We ran DD-RSH-CAM on Sr on Y's site in cubic Y2O3 (Ia-3) (on the 8a site with 6 O neighbours at a mean 2.28 Å) (remark: a lower state may be missing; the host's gap may be too wide; this method missed its lab check) and found that its (0/-1) thermodynamic transition level above the valence band edge is 1.91 eV and its (0/-1) thermodynamic transition level below the conduction band edge is 5.17 eV.
When an isolated system of one neutral nitrogen atom and one neutral platinum atom (lowest electronic state found, head-on collision, by centre-of-mass energy) is calculated with scalar-relativistic LDA (remark: not checked against measurements), the r_min at 300 eV is 0.669 Å, the r_min at 1000 eV is 0.4697 Å and the r_min at 3000 eV is 0.3162 Å.
When the reaction Al (adatom) + Ga (top layer) → Al (top layer) + Ga (adatom) (an adatom's exchange into the top layer) on GaN(11-20) surface without adsorbates (1.14 nm² cell) is calculated with transition-state theory on HSE06-D3(BJ)//r2SCAN+rVV10 (remark: not checked against measurements; its electronic state is in doubt), the log k (base 10, s⁻¹), 700 °C is 5.7, the log k (base 10, s⁻¹), 900 °C is 6.9 and the log k (base 10, s⁻¹), 1100 °C is 7.8.
When a t-ZrO2 (101) slab in vacuum (P42/nmc, 6 cation layers) (indexed on a 3.6 × 3.6 × 5.2 Å cell, bare, doped with 1 Ge for Zr per 45 Å² cell, dopants in the middle layers) is calculated with LDA on r2SCAN+rVV10 geometries (remark: not checked against measurements), the energy of solution of germanium from rutile GeO2, forming monoclinic ZrO2 is 0.287 eV per Ge and the size of the change in the vacuum-level discontinuity caused by doping is 0.02 eV.
We ran r2SCAN on an O atom (bonded to 2 In and 2 Ga at 1.92 to 2.36 Å) in In-Ga-Zn oxide (amorphous, 2:3:1 metal atomic ratio) (defect-free, quenched sample 1) (remark: such values missed their lab check; a learned potential made the glass) and found that its ¹⁷O quadrupolar coupling constant C_Q is 2.44 MHz and its EFG asymmetry parameter η is 0.74.
We ran r2SCAN+rVV10 on the reaction O-H* + MoCl5 → O-MoCl4* + HCl at a full inhibitor layer of trimethoxy(propyl)silane (bound by Si(nPr)(OMe)3 + H* → SiC5H13O2* + CH4O; 2.8 per nm²), less one molecule per cell, on non-crystalline SiO2 with 4.1 surface OH groups per square nanometer (1.45 nm² cell) (remark: one patch of a glass that a learned potential made; the slab has a lower form) and found that its length of the reacting H–Cl bond in the transition-state structure is 1.36 Å, its length of the reacting Mo–O bond in the transition-state structure is 1.90 Å, its shortest reacting O–H distance at the TS (of 3) is 0.97 Å, its maximum reacting O-H separation at the transition state among 3 is 1.75 Å and its length of the reacting Mo–Cl bond in the transition-state structure is 3.41 Å.
When the splitting of CH2NCH* into CH2* and HCN* on the (010) face of NiSi terminated by nickel and silicon (b the shortest axis, c the longest) is calculated with r2SCAN+rVV10//rev-vdW-DF2 (remark: not checked against measurements), the reaction energy with each species adsorbed separately is -0.37 eV.
When the reaction Si-H* + SiMe3(NHSiMe3) → Si-SiMe3* + SiMe3(NH2) (ligand exchange on a hydrogen-ended surface) on Si(100)-(2×1), with one H on each dimer atom (1.18 nm² cell) is calculated with r2SCAN+rVV10 (remark: not checked against measurements), the E(TS) − E(adsorbed reactants) is 1.61 eV, the relative energy of the TS (separated reactants = 0) is 1.12 eV, the reverse barrier from the adsorbed products is 1.23 eV and the overall energy barrier including desorption (largest rise from any state to a subsequent one) is 1.61 eV.
When an O atom (bonded to 2 Ga and 2 Zn; 3.79 Å from the defect) at an O vacancy (charge +2; the missing O was bonded to 2 In and 2 Zn; nearest metals Zn at 2.2 Å, Zn at 2.4 Å, In at 2.5 Å, In at 2.7 Å and Ga at 2.9 Å) in In-Ga-Zn oxide (amorphous, 2:1:1 metal atomic ratio) is calculated with LAK on r2SCAN geometries (remark: such values missed their lab check; a learned potential made the glass; includes a lasting rearrangement of the glass), the ¹⁷O quadrupolar coupling constant C_Q is 2.70 MHz.
When the point defect Ag_La in A-type La2O3 (in the growth that favours it most, with chemical potentials relative to the elements of 0 eV for Ag and -7.53 eV for La) is calculated with r2SCAN with HSE06 band edges (remark: not checked against measurements), the energy of formation for net charge +2 with the electron chemical potential at the VBM is -0.23 eV, the energy of formation for net charge +1 with the electron chemical potential at the VBM is 1.47 eV, the energy of formation for net charge 0 with the electron chemical potential at the VBM is 2.15 eV, the energy of formation for net charge -1 with the electron chemical potential at the VBM is 4.07 eV, the energy of formation for net charge -2 with the electron chemical potential at the VBM is 5.72 eV and the energy of formation for net charge -3 with the electron chemical potential at the VBM is 10.74 eV.
When ZnH⁺ formation via neutral loss of CF3 from ZnH(CF3)⁺ in the gas phase is calculated with ωB97M-V//ωB97X-D3(BJ) (remark: not checked against measurements), the dissociation energy D_0 is 0.85 eV.
We ran r2SCAN on C migration by the interstitial mechanism in Ni2Si (Pnma) (at the highest saddle for diffusion within the (100) plane, C next to 4 Ni and 2 Si) and found that its energy ħω of the lower of the two C modes transverse to the diffusion path (frozen lattice) is 62 meV and its higher C vibrational frequency ħω normal to the jump path in a rigid host lattice is 104 meV.